DFT results

The reaction AlCl3(NH3)* + NH3(g) → AlCl3(NH3)2* at a top Al atom (originally bonded to 3 O) on clean (0001) facet of α-Al₂O₃ (periodic surface cell, 1.37 nm² in area) was studied in RPBE//r2SCAN+rVV10 (remark: not checked against measurements; a state may be metastable), where its reaction energy of the ligand's uptake equals -0.92 eV. Ni at the Σ11 (113) symmetric tilt boundary about [11̄0] in fcc Rh (solute coverage 1.19 atoms/nm²) was studied in r2SCAN (remark: this method missed its lab check), where its segregation energy from its most stable site in bulk Rh (negative if bound) (most stable site) equals -0.08 eV. AlCl₃ on a-Si₃N₄ with 4.3 F and 4.3 NH per nm² (molecular adsorption, coverage 0.86 nm⁻²) was studied in RPBE-D3//r2SCAN+rVV10 (remark: not checked against measurements; one small patch, and a learned potential made the glass; counts from the monomer, though the vapour can be largely dimers; the surface is metastable, as it has a lower form), where its adsorption energy (negative if bound) equals -1.56 eV. the ZnCl₂ + bare wurtzite ZnO(101̄0) system (molecular adsorption, coverage 0.75 nm⁻²) was studied in RPBE-D3//r2SCAN+rVV10 (remark: not checked against measurements), where its adsorption energy (negative if bound) equals -2.47 eV. Within HSE06 on r2SCAN geometries, ordered Mn-for-Al substitution (1 per 8 Al sites) in aluminum nitride in P6₃mc (wurtzite-type, uncharged Al₇MnN₈ cell in space group P3m1, [0001] tensile loading with all other stresses relaxed to zero) (remark: not checked against measurements; earlier instabilities weren't tested) is found to have an ideal tensile strength (estimated at r2SCAN's peak strain) of 39.0 GPa. Within optB88-vdW//r2SCAN+rVV10, the reaction O-H* + hexyne → O-(hexyne·H)* (hexyne = 3-hexyne) on hydroxylated (1̄11) surface of monoclinic ZrO₂, with 4.5 bridging OH groups per nm² (1.33 nm² of surface per supercell) (remark: not checked against measurements) is found to have a reaction energy (from the separated reactants to the adsorbed products, with the surface annealed) of -1.20 eV. Within LAK on r2SCAN geometries, an In atom (bonded to 5 O; 2.71 Å from the defect) at an O vacancy (charge +2; the missing O was bonded to 3 In; nearest metals In at 2.2 Å, In at 2.2 Å, In at 2.7 Å, In at 3.4 Å and In at 3.6 Å) in amorphous In-Ga-Zn-O (In:Ga:Zn = 3:1:1) (remark: such values missed their lab check, which had only other elements; a learned potential made the glass; includes a lasting rearrangement of the glass) is found to have a quadrupole coupling C_Q of ¹¹⁵In of -239 MHz. the product complex of the gas-phase reaction Zr(N(CH3)2)4 + SiH(NH2)3 → ZrH(N(CH3)2)3 + Si(NH2)3(N(CH3)2) (singlet; second reactant: a molecular model of a hydride on nitride; surface modeled: silicon nitride) was studied in ωB97X-D3(BJ), where its Zr-N distance (bond that the reaction breaks) equals 2.37 Å, its Zr-N Mayer bond order (bond that the reaction breaks) equals 0.35, its Si-H distance (bond that the reaction breaks) equals 1.72 Å, its Si-H Mayer bond order (bond that the reaction breaks) equals 0.49, its Zr-H distance (bond that the reaction forms) equals 2.03 Å and its Zr-H Mayer bond order (bond that the reaction forms) equals 0.38.